First-principles data

Task: estimate the HSE result for Cd2SnO4 (Pbam) (+1.2% shear strain between [001] and [010]).
Answer: computed smallest direct gap 2.115 eV, energy relative to the unstrained cell 0.321 meV/atom and shear stress 0.675 GPa